Simulation summary

Task: estimate the rev-vdW-DF2 result for SiBr<sub>3</sub>* dissociation into SiBr<sub>2</sub>* and Br* on the Si-terminated C49-TiSi<sub>2</sub>(021) surface (a < c < b) (remark: the saddle is mainly another motion than the bond's breaking).
Answer: Si-Br bond length in the transition state (breaking bond) 2.34 angstrom, imaginary frequency of the transition state (magnitude, rigid slab) 12 cm-1, net adsorbate charge at the transition state from Bader analysis -0.54 e and zero-point energy contribution to the forward activation barrier -0.02 eV